Calculated properties

Within PBEsol on r²SCAN geometries, Ca diffusing by the vacancy mechanism in Ru₂Al₃ (I4/mmm) (on Al's site, paired with a vacancy of Al) (remark: the same calculation in r2SCAN missed its lab check; an upper bound) is found to have an activation energy of diffusion at a fixed vacancy concentration of 0.95 eV.